Computed values

At the transition-state theory on r2SCAN+rVV10 level, the reaction Si-O + H2 → Si-H + H-O of one molecule with one Si-O bond in organosilica glass (SiCOH) with Si:CH3 = 3:2 (model composition Si27C18O45H54) (attack on Si bonded to 3 O and 1 C, cleaving one typical 1.64 Å bond to O that bridges 2 Si at 134°) (remark: not checked against measurements; the glass is a bond-switching model; no tunnelling or back reaction) shows a log10 of the pre-exponential factor in s⁻¹ at 25 °C, including the zero-point contribution of 10.1, a log10 of the first-order rate constant in s⁻¹ at 400 °C for a molecule adjacent to the bond of -10.8, a base-10 logarithm of the per-bond reaction rate in s⁻¹ under equilibrium with the gas phase (p = 1 bar, T = 400 °C) of -14.4, a log10 of the pre-exponential factor in s⁻¹ at 400 °C, including the zero-point contribution of 10.2, a log10 of the first-order rate constant in s⁻¹ at 900 °C for a molecule adjacent to the bond of -2.0 and a base-10 logarithm of the per-bond reaction rate in s⁻¹ under equilibrium with the gas phase (p = 1 bar, T = 900 °C) of -5.5.

According to transition-state theory on r2SCAN+rVV10, the reaction Si-O + HF → Si-F + H-O of one molecule with one Si-O bond in BPSG with an atomic ratio B:P:Si = 3:2:14 (modeled as Si28B6P4O75) (for one representative 1.62 Å Si–O bond, attacked Si coordinated by 4 O, leaving O by 2 Si, Si–O–Si angle 143°) (remark: not checked against measurements; the glass is a bond-switching model; the highest of 2 saddles; no tunnelling or back reaction) has a log10 of the pre-exponential factor in s⁻¹ at 900 °C, including the zero-point contribution of 12.2.

According to transition-state theory on r2SCAN+rVV10, the reaction Si-C + H2O → Si-OH + H-C of one molecule with one Si-C bond in amorphous Si46N32C26H28 (SiCN:H, [H] = 21 at.%) (at one 1.91 Å Si–C linkage selected for a low-energy final state, target Si bonded to 2 N and 2 C, leaving C to 1 H and 3 Si, with Si–C–X angles of 84°, 114° and 122°) (remark: not checked against measurements; the glass is a bond-switching model; no tunnelling or back reaction) has a log10 of the pre-exponential factor in s⁻¹ at 25 °C, including the zero-point contribution of 13.3, a log10 of the pre-exponential factor in s⁻¹ at 400 °C, including the zero-point contribution of 12.1 and a log10 of the pre-exponential factor in s⁻¹ at 900 °C, including the zero-point contribution of 11.7.

According to transition-state theory on r2SCAN+rVV10, the reaction Si-O + HCl → Si-Cl + H-O of one molecule with one Si-O bond in organosilicate glass (SiCOH) with 25% of its bridges as Si-CH2-Si (Si32C16O48H32 model) (for one representative 1.62 Å Si–O bond, attacked Si coordinated by 4 O, leaving O by 2 Si, Si–O–Si angle 144°) (remark: not checked against measurements; the glass is a bond-switching model; the attacked bond doesn't fully break; no tunnelling or back reaction) has a log10 of the pre-exponential factor in s⁻¹ at 25 °C, including the zero-point contribution of 10.8, a log10 of the first-order rate constant in s⁻¹ at 400 °C for a molecule adjacent to the bond of -1.7, a base-10 logarithm of the per-bond reaction rate in s⁻¹ under equilibrium with the gas phase (p = 1 bar, T = 400 °C) of -6.2, a log10 of the pre-exponential factor in s⁻¹ at 400 °C, including the zero-point contribution of 11.4, a log10 of the first-order rate constant in s⁻¹ at 900 °C for a molecule adjacent to the bond of 4.1 and a base-10 logarithm of the per-bond reaction rate in s⁻¹ under equilibrium with the gas phase (p = 1 bar, T = 900 °C) of -1.2.

At the transition-state theory on r2SCAN+rVV10 level, the reaction Si-N + H2S → Si-SH + H-N of one molecule with one Si-N bond in hydrogenated amorphous silicon carbonitride (SiCN:H) with 39% H (modelled as Si36N22C28H54) (at one 1.75 Å bond picked as typical, with the attacked Si bonded to 1 N and 3 C, and the leaving N to 3 Si at angles of 119° and 143° to the bond) (remark: not checked against measurements; the glass is a bond-switching model; no tunnelling or back reaction) shows a log10 of the pre-exponential factor in s⁻¹ at 900 °C, including the zero-point contribution of 12.3.

At the transition-state theory on r2SCAN+rVV10 level, the reaction Si-O + H2O → Si-OH + H-O of one molecule with one Si-O bond in phosphosilicate glass with one P to eight Si (modelled as Si32P4O74) (at one 1.62 Å bond picked as typical, with the attacked Si bonded to 4 O, and the leaving O to 2 Si at an angle of 148° to the bond) (remark: not checked against measurements; the glass is a bond-switching model; no tunnelling or back reaction) shows a log10 of the pre-exponential factor in s⁻¹ at 25 °C, including the zero-point contribution of 13.7, a log10 of the first-order rate constant in s⁻¹ at 400 °C for a molecule adjacent to the bond of 0.0, a base-10 logarithm of the per-bond reaction rate in s⁻¹ under equilibrium with the gas phase (p = 1 bar, T = 400 °C) of -6.1, a log10 of the pre-exponential factor in s⁻¹ at 400 °C, including the zero-point contribution of 12.8, a log10 of the first-order rate constant in s⁻¹ at 900 °C for a molecule adjacent to the bond of 5.1 and a base-10 logarithm of the per-bond reaction rate in s⁻¹ under equilibrium with the gas phase (p = 1 bar, T = 900 °C) of -1.3.

At the transition-state theory on r2SCAN+rVV10 level, the reaction Si-C + NH3 → Si-NH2 + H-C of one molecule with one Si-C bond in amorphous silicon oxycarbide with 9% C and no H (modelled as Si42C10O64) (at one 1.97 Å bond picked as typical, with the attacked Si bonded to 3 O and 1 C, and the leaving C to 4 Si at angles of 100°, 110° and 111° to the bond) (remark: not checked against measurements; the glass is a bond-switching model; other bonds change too; includes the molecule's move from another atom, where it may react more easily; rough, as the saddle's unstable mode wasn't resolved; no tunnelling or back reaction) shows a log10 of the pre-exponential factor in s⁻¹ at 25 °C, including the zero-point contribution of 12.3, a log10 of the first-order rate constant in s⁻¹ at 400 °C for a molecule adjacent to the bond of -2.1, a log10 of the pre-exponential factor in s⁻¹ at 400 °C, including the zero-point contribution of 12.4, a log10 of the first-order rate constant in s⁻¹ at 900 °C for a molecule adjacent to the bond of 4.1 and a log10 of the pre-exponential factor in s⁻¹ at 900 °C, including the zero-point contribution of 12.4.

At the transition-state theory on r2SCAN+rVV10 level, the reaction Si-OH + H2 → Si-H + H2O of one molecule with one Si-OH bond in a-SiO2 with OH:Si = 1:6 (Si36O75H6 cell) (for a single site chosen for its low-energy transition state, bond length 1.62 Å, the Si under attack bound to 4 O and the departing O to 1 H and 1 Si at 114° to that bond) (remark: not checked against measurements; the glass is a bond-switching model; the highest of 2 saddles; no tunnelling or back reaction) shows a log10 of the pre-exponential factor in s⁻¹ at 25 °C, including the zero-point contribution of 9.9, a log10 of the first-order rate constant in s⁻¹ at 400 °C for a molecule adjacent to the bond of -7.6, a base-10 logarithm of the per-bond reaction rate in s⁻¹ under equilibrium with the gas phase (p = 1 bar, T = 400 °C) of -10.6, a log10 of the pre-exponential factor in s⁻¹ at 400 °C, including the zero-point contribution of 9.8, a log10 of the first-order rate constant in s⁻¹ at 900 °C for a molecule adjacent to the bond of -0.3 and a base-10 logarithm of the per-bond reaction rate in s⁻¹ under equilibrium with the gas phase (p = 1 bar, T = 900 °C) of -3.4.

At the transition-state theory on r2SCAN+rVV10 level, the reaction Si-CH3 + HCl → Si-Cl + CH4 of one molecule with one Si-CH3 bond in organosilicate glass (SiCOH) with CH3/Si = 1/3 (Si30C10O55H30 model) (scission of a representative 1.83 Å bond, with 3 O and 1 C around the attacked silicon and 3 H and 1 Si around the leaving carbon, whose other bonds lie 110°, 110° and 112° from it) (remark: not checked against measurements; the glass is a bond-switching model; no tunnelling or back reaction) shows a log10 of the pre-exponential factor in s⁻¹ at 900 °C, including the zero-point contribution of 12.8.

According to transition-state theory on r2SCAN+rVV10, the reaction Si-H + H2O → Si-OH + H2 of one molecule with one Si-H bond in hydrogenated amorphous silicon nitride (SiN:H) with 20% H (modelled as Si44N62H26) (at one 1.48 Å bond picked for a low product, with the attacked Si bonded to 1 H and 3 N, and the leaving H to 1 Si) (remark: not checked against measurements; the glass is a bond-switching model; no tunnelling or back reaction) has a log10 of the pre-exponential factor in s⁻¹ at 25 °C, including the zero-point contribution of 13.7, a log10 of the first-order rate constant in s⁻¹ at 400 °C for a molecule adjacent to the bond of -1.9, a base-10 logarithm of the per-bond reaction rate in s⁻¹ under equilibrium with the gas phase (p = 1 bar, T = 400 °C) of -3.7, a log10 of the pre-exponential factor in s⁻¹ at 400 °C, including the zero-point contribution of 12.4, a log10 of the first-order rate constant in s⁻¹ at 900 °C for a molecule adjacent to the bond of 3.8 and a base-10 logarithm of the per-bond reaction rate in s⁻¹ under equilibrium with the gas phase (p = 1 bar, T = 900 °C) of 0.2.

According to transition-state theory on r2SCAN+rVV10, the reaction Se-Se + HF → Se-F + H-Se of one molecule with one Se-Se bond in GeSe2 (amorphous) (at one 2.36 Å bond picked as typical, with the attacked Se bonded to 1 Se and 1 Ge, and the leaving Se to 1 Ge and 1 Se at an angle of 98° to the bond) (remark: not checked against measurements; a learned potential made the glass; the attacked bond doesn't fully break; a higher saddle may lie on the way; no tunnelling or back reaction) has a log10 of the pre-exponential factor in s⁻¹ at 900 °C, including the zero-point contribution of 12.1.

According to transition-state theory on r2SCAN+rVV10, the reaction Zr-O + H2 → Zr-H + H-O of one molecule with one Zr-O bond in ZrO2 (amorphous) (one representative bond, d(Zr–O) = 2.12 Å, forming ∠Zr–O–Zr = 107° and 108°, attacked Zr bound to 7 O, leaving O to 3 Zr) (remark: not checked against measurements; a learned potential made the glass; other bonds change too; the attacked bond doesn't fully break; no tunnelling or back reaction) has a log10 of the pre-exponential factor in s⁻¹ at 25 °C, including the zero-point contribution of 13.4, a log10 of the pre-exponential factor in s⁻¹ at 400 °C, including the zero-point contribution of 13.0 and a log10 of the pre-exponential factor in s⁻¹ at 900 °C, including the zero-point contribution of 12.8.

At the transition-state theory on r2SCAN+rVV10 level, the reaction Si-O + H2O → Si-OH + H-O of one molecule with one Si-O bond in Si40O40N18C10H14 model of amorphous SiOCN with 11 at.% hydrogen (attack on Si bonded to 2 O and 2 N, cleaving one 1.65 Å bond to O that bridges 2 Si at 134°, site chosen for low TS energy) (remark: not checked against measurements; the glass is a bond-switching model; no tunnelling or back reaction) shows a log10 of the pre-exponential factor in s⁻¹ at 25 °C, including the zero-point contribution of 12.8, a log10 of the first-order rate constant in s⁻¹ at 400 °C for a molecule adjacent to the bond of 5.2, a base-10 logarithm of the per-bond reaction rate in s⁻¹ under equilibrium with the gas phase (p = 1 bar, T = 400 °C) of 2.9, a log10 of the pre-exponential factor in s⁻¹ at 400 °C, including the zero-point contribution of 11.8, a log10 of the first-order rate constant in s⁻¹ at 900 °C for a molecule adjacent to the bond of 7.7 and a base-10 logarithm of the per-bond reaction rate in s⁻¹ under equilibrium with the gas phase (p = 1 bar, T = 900 °C) of 3.8.

At the transition-state theory on r2SCAN+rVV10 level, the reaction Si-Si + H2O → Si-OH + H-Si of one molecule with one Si-Si bond in a-SiO_x with x = 1.5 (simulation cell: Si44O66) (representative site, bond length 2.33 Å, first shell of attacked Si: 3 O + 1 Si, first shell of leaving Si: 1 O + 3 Si at 104°, 108°, 114° to the bond) (remark: not checked against measurements; the glass is a bond-switching model; other bonds change too; the highest of 2 saddles; no tunnelling or back reaction) shows a log10 of the pre-exponential factor in s⁻¹ at 900 °C, including the zero-point contribution of 12.9.

According to transition-state theory on r2SCAN+rVV10, the reaction Si-H + HF → Si-F + H2 of one molecule with one Si-H bond in silicon-rich hydrogenated amorphous silicon nitride (SiN:H) with 13% H (modelled as Si52N56H16) (at one 1.47 Å bond picked for a low transition state, with the attacked Si bonded to 1 H and 3 N, and the leaving H to 1 Si) (remark: not checked against measurements; the glass is a bond-switching model; the highest of 2 saddles; the H passes by way of another atom; no tunnelling or back reaction) has a log10 of the pre-exponential factor in s⁻¹ at 25 °C, including the zero-point contribution of 13.0, a log10 of the first-order rate constant in s⁻¹ at 400 °C for a molecule adjacent to the bond of 12.3, a base-10 logarithm of the per-bond reaction rate in s⁻¹ under equilibrium with the gas phase (p = 1 bar, T = 400 °C) of -2.2, a log10 of the pre-exponential factor in s⁻¹ at 400 °C, including the zero-point contribution of 12.8, a log10 of the first-order rate constant in s⁻¹ at 900 °C for a molecule adjacent to the bond of 12.5 and a base-10 logarithm of the per-bond reaction rate in s⁻¹ under equilibrium with the gas phase (p = 1 bar, T = 900 °C) of 0.9.

According to transition-state theory on r2SCAN+rVV10, the reaction Si-O + H2O → Si-OH + H-O of one molecule with one Si-O bond in CaMgSi2O6 (amorphous) (one representative site: d(Si–O) = 1.59 Å, attacked Si neighbors 4 O, leaving O neighbors 1 Si + 2 Ca, ∠Si–O–X = 129°, 130° from this bond) (remark: not checked against measurements; a learned potential made the glass; other bonds change too; the highest of 2 saddles; includes the molecule's move from another atom, where it may react more easily; the attacked bond doesn't fully break; a higher saddle may lie on the way; no tunnelling or back reaction) has a log10 of the pre-exponential factor in s⁻¹ at 25 °C, including the zero-point contribution of 14.9, a log10 of the pre-exponential factor in s⁻¹ at 400 °C, including the zero-point contribution of 14.1 and a log10 of the pre-exponential factor in s⁻¹ at 900 °C, including the zero-point contribution of 14.0.